First-principles data

Task: estimate the r2SCAN result for CaPuF6 (Amm2).
Answer: ρ_calc 6.60 g/cm³ and E_coh 5.28 eV/atom

Q: What does HSE06 give for NaAgCdSe2 (P3m1)?
A: The computed E_g (direct) is 0.74 eV.